Task: estimate the r2SCAN+rVV10 shifted to the HSE06 gap result for K2PbI4 (space group Cmmm, no. 65).
Answer: refractive index for 589 nm light polarised parallel to the a-axis 2.02, real part of the refractive index for E ∥ b at 589 nm 2.04 and real part of the refractive index for E ∥ c at 589 nm 2.09

Task: estimate the r2SCAN meta-GGA result for Ba3ZnIn4 (space group Pmmn).
Answer: density of states at the Fermi energy 0.45 per eV per atom

Q: What does HSE06 hybrid DFT give for Cs2Rb3InCl6 (space group C2/m, no. 12)?
A: The calculated smallest direct gap is 4.54 eV and the calculated band gap with SOC is 4.37 eV.

Task: estimate the r2SCAN meta-GGA result for RhIrPt14 (space group Amm2, no. 38).
Answer: average Bader volume per Rh atom 13.4 Å^3, average Bader volume per Ir atom 15.1 Å^3 and average Bader volume per Pt atom 15.3 Å^3

Q: What does r2SCAN meta-GGA give for Ni5Pt6 (space group P2/m, no. 10)?
A: The nearest-neighbour bond length d(Ni–Pt) is 2.58 Å.

Q: What does r2SCAN+rVV10 shifted to the HSE06 gap give for C16H24Br2O8 (space group P-1)?
A: The direct absorption edge (α = 1 μm⁻¹) is 4.17 eV, the calculated absorption onset relative to the band gap is 0.01 eV, the direct absorption edge (α = 10 μm⁻¹) is 4.17 eV, the direct contribution to the absorption coefficient at 589 nm is 0.00 per μm and the photovoltaic efficiency limit of a 0.5 μm film from direct optical transitions is 0.0 %.

Task: estimate the r2SCAN+U result for Mg7Mn5O12 (space group P3m1).
Answer: G 99.5 GPa, Young's modulus 248 GPa, Poisson's ratio (μ) 0.25, D_calc 4.41 g cm⁻³, bulk modulus under hydrostatic loading 163 GPa and universal anisotropy index (5G_V/G_R + K_V/K_R − 6) 0.16

Task: estimate the r2SCAN+rVV10 result for Gd2(C3H2O6)3·6H2O (space group R32, no. 155).
Answer: number of 2p electrons per carbon atom in filled states 1.8, barycentre of the filled part of the C 2p band referenced to the valence band edge E_v -6.09 eV, number of 2p electrons per oxygen atom in filled states 4.7 and barycentre of the filled part of the O 2p band referenced to the valence band edge E_v -3.58 eV

Q: What does r2SCAN meta-GGA give for Nd3CoAlS7 (space group P63, no. 173)?
A: The max. spin moment in a sphere (excl. 4f moments) is 2.45 μB and the energy of the lowest competing magnetic order relative to the lowest altermagnetic order is -3.7 meV per magnetic atom.

Task: estimate the r2SCAN+rVV10 result for C13H18ClNO2 (space group P-1).
Answer: electron band mass 5.50 m0

Q: What does r2SCAN meta-GGA give for Ti3PtN (space group Imma)?
A: The N_3d(E_F) of Ti in states/(eV·Ti atom) is 0.78, the N_5d(E_F) of Pt in states/(eV·Pt atom) is 0.22 and the N_2p(E_F) of N in states/(eV·N atom) is 0.032.

Q: What does r2SCAN meta-GGA give for Mn4Pt15Al (space group P4/mmm, no. 123)?
A: The saturation magnetisation μ_0M_s is 0.71 T and the spin polarisation at the Fermi level is 20 %.